Sb₃AsTe₆ (P2₁/m, #11) was studied in r²SCAN+D4 with independent particles and HSE06's gap, at long wavelengths, where its long-wavelength birefringence in the independent-particle approximation equals 1.038 and its index of refraction n(λ → ∞) at the independent-particle level equals 4.96.
Within r²SCAN with independent particles and HSE06's gap, at long wavelengths, NdSb₃Te₆ (P2₁/m, #11) is found to have a long-wavelength birefringence in the independent-particle approximation of 0.438 and an index of refraction n(λ → ∞) at the independent-particle level of 4.61.
Within r²SCAN with independent particles and HSE06's gap, at long wavelengths, CaAl2Si2-type BaMg₂As₂ is found to have a long-wavelength birefringence in the independent-particle approximation of 0.064 and an index of refraction n(λ → ∞) at the independent-particle level of 2.81.
Ba₈Y₄CuW₃O₂₄ (I4/mmm, #139) was studied in r²SCAN+U with independent particles and r²SCAN+U's gap, at long wavelengths, where its long-wavelength birefringence in the independent-particle approximation equals 0.033 and its index of refraction n(λ → ∞) at the independent-particle level equals 2.17.
Within r²SCAN with independent particles and HSE06's gap, at long wavelengths, Mg3Te2Se (Cmc21) is found to have a long-wavelength birefringence in the independent-particle approximation of 0.019 and an index of refraction n(λ → ∞) at the independent-particle level of 2.23.
Within r²SCAN+U with independent particles and r²SCAN+U's gap, at long wavelengths, magnesium nickel oxide (Mg₃NiO₄) (Pm-3m, #221) is found to have a long-wavelength birefringence in the independent-particle approximation of 0.000 and an index of refraction n(λ → ∞) at the independent-particle level of 1.89.
calcium molybdenum oxide (CaMo₂O₄) (Fd-3m, #227) was studied in r²SCAN+U with independent particles and r²SCAN+U's gap, at long wavelengths, where its long-wavelength birefringence in the independent-particle approximation equals 0.001 and its index of refraction n(λ → ∞) at the independent-particle level equals 2.10.
Within r²SCAN with independent particles and HSE06's gap, at long wavelengths, In₂TeS (P3m1, #156) is found to have a long-wavelength birefringence in the independent-particle approximation of 0.087 and an index of refraction n(λ → ∞) at the independent-particle level of 2.67.
chalcopyrite-type ZGP was studied in r²SCAN with independent particles and HSE06's gap, at long wavelengths, where its long-wavelength birefringence in the independent-particle approximation equals 0.021 and its index of refraction n(λ → ∞) at the independent-particle level equals 3.15. In experiments on it, the size of the birefringence is 0.039 (single crystal, positive (ne > no)) and the refractive index is 3.09 (chalcopyrite).
Within r²SCAN with independent particles and HSE06's gap, at long wavelengths, GePN3 (Cc) is found to have a long-wavelength birefringence in the independent-particle approximation of 0.092 and an index of refraction n(λ → ∞) at the independent-particle level of 2.01.
β′-arsenic(III) telluride was studied in r²SCAN+D4 with independent particles and HSE06's gap, at long wavelengths, where its long-wavelength birefringence in the independent-particle approximation equals 0.864 and its index of refraction n(λ → ∞) at the independent-particle level equals 6.11. In experiments on As2Te3 (phase not stated), the refractive index is 3.8 (film, wavelength 1-8 um).
BaTiO₃ (barium titanium oxide) (Amm2, #38) was studied in r²SCAN with independent particles and HSE06's gap, at long wavelengths, where its long-wavelength birefringence in the independent-particle approximation equals 0.066 and its index of refraction n(λ → ∞) at the independent-particle level equals 2.21. In the lab, it shows a size of the birefringence of 0.115 (orthorhombic, single crystal, 273 K, n_a - n_b, orthorhombic axes, a polar) and a refractive index of 2.395 (orthorhombic, at 589 nm, least principal value).
Within r²SCAN+rVV10 with independent particles and HSE06's gap, at long wavelengths, Al2SiTe (P-3m1) is found to have a long-wavelength birefringence in the independent-particle approximation of 0.131 and an index of refraction n(λ → ∞) at the independent-particle level of 3.21.
InSiTe3 (P-31m) was studied in r²SCAN with independent particles and HSE06's gap, at long wavelengths, where its long-wavelength birefringence in the independent-particle approximation equals 0.206 and its index of refraction n(λ → ∞) at the independent-particle level equals 3.45.
Within r²SCAN with independent particles and HSE06's gap, at long wavelengths, SrCaCd2O4 (Cmmm) is found to have a long-wavelength birefringence in the independent-particle approximation of 0.016 and an index of refraction n(λ → ∞) at the independent-particle level of 2.11.
Ga4V2O9 (P-3c1) was studied in r²SCAN+U with independent particles and r²SCAN+U's gap, at long wavelengths, where its long-wavelength birefringence in the independent-particle approximation equals 0.064 and its index of refraction n(λ → ∞) at the independent-particle level equals 2.13.
Within r²SCAN+rVV10 with independent particles and HSE06's gap, at long wavelengths, Ag2HgSiTe4 (I-42m) is found to have a long-wavelength birefringence in the independent-particle approximation of 0.060 and an index of refraction n(λ → ∞) at the independent-particle level of 3.28.
Within r²SCAN with independent particles and HSE06's gap, at long wavelengths, Na₃Ag₃W₂O₆F₆ (R-3, #148) is found to have a long-wavelength birefringence in the independent-particle approximation of 0.152 and an index of refraction n(λ → ∞) at the independent-particle level of 1.85.
silver copper tantalum telluride (Ag₂CuTaTe₄) (P-42m, #111) was studied in r²SCAN+rVV10 with independent particles and HSE06's gap, at long wavelengths, where its long-wavelength birefringence in the independent-particle approximation equals 0.115 and its index of refraction n(λ → ∞) at the independent-particle level equals 2.86.
CsTaSBr₄ (C2, #5) was studied in r²SCAN with independent particles and HSE06's gap, at long wavelengths, where its long-wavelength birefringence in the independent-particle approximation equals 0.075 and its index of refraction n(λ → ∞) at the independent-particle level equals 1.99.
Within r²SCAN+rVV10 with independent particles and HSE06's gap, at long wavelengths, Mg2HgCdS4 (I-42m) is found to have a long-wavelength birefringence in the independent-particle approximation of 0.002 and an index of refraction n(λ → ∞) at the independent-particle level of 2.23.
Sc₂S₃ (scandium sesquisulfide) (Fddd, #70) was studied in r²SCAN with independent particles and HSE06's gap, at long wavelengths, where its long-wavelength birefringence in the independent-particle approximation equals 0.013 and its index of refraction n(λ → ∞) at the independent-particle level equals 2.61.
Sb2SeS2 (Pnma) was studied in r²SCAN with independent particles and HSE06's gap, at long wavelengths, where its long-wavelength birefringence in the independent-particle approximation equals 2.698 and its index of refraction n(λ → ∞) at the independent-particle level equals 4.89.
ZnGeO₃ (zinc metagermanate) (Pnma, #62) was studied in r²SCAN with independent particles and HSE06's gap, at long wavelengths, where its long-wavelength birefringence in the independent-particle approximation equals 0.008 and its index of refraction n(λ → ∞) at the independent-particle level equals 1.98.